- vacuum-separated Hf$_{0.5}$Zr$_{0.5}$O$_{2}$ (001) slab containing 8 cation planes and constructed from the non-centrosymmetric orthorhombic structure (space group Pca2_1), polar axis c, Hf and Zr in alternate planes, with 1 × (F⁻ added on the positive face and O replaced by F on the negative face) per 26 Å² cell: r2SCAN+rVV10 (remark: not checked against measurements) (d_7,8 − d$_{bulk}$)/d$_{bulk}$ for cation planes numbered from the +P face -1.0 %